r²SCAN predicts that Cs₃H₅Mn in I4/mcm has a mean electron effective mass of 5.90 m_e. r2SCAN+U gives F₄NiSr in Cmc2₁ a mean electron effective mass of 14.00 m_e.